At the rev-vdW-DF2//r²SCAN+rVV10 level, AlCl3 on GaN(0001) where there are three Cl to every four outermost Ga atoms (0.95 intact molecules per nm²) (remark: not checked against measurements; the slab has an unscreened polarization field) shows an adsorption energy E_ads, with ½ E(Al2Cl6) as the adsorbate reference of 0.14 eV.

According to r²SCAN+rVV10, AlMe2Cl adsorbed on amorphous SiO2 with 2.1 OSiMe3 and 2.1 OH per nm² (0.69 intact molecules per nm²) (remark: not checked against measurements; distant slab atoms move, so it may depend on the cell's size; one small patch, and a learned potential made the glass; the surface is metastable, as it has a lower form) has an adsorption energy with respect to 1/2 (AlMe2Cl)2(g) of -0.64 eV.